First-principles data

cubic Y2O3 (Ia-3), Zn on Y's site, charge -2, spin 1/2, on the Y site with 6 O at a mean 2.28 Å, about C1 symmetry, nucleus: Y with 6 O at 2.25 to 2.35 Å, 3.17 Å from the atom with the most spin; r2SCAN on HSE06 geometries (remark: this charge is never the stable one); net spin on the atom (in its Voronoi cell) 0.075 electrons
zinc-blende GaAs (F-43m), interstitial W, charge +2, spin 1, about C3v symmetry, nucleus: Ga with 4 As at 2.40 to 2.55 Å and 1 W at 2.56 Å, 2.56 Å from the atom with the most spin; DD-PBE0 on HSE06 geometries; net spin on the atom (in its Voronoi cell) 0.008 electrons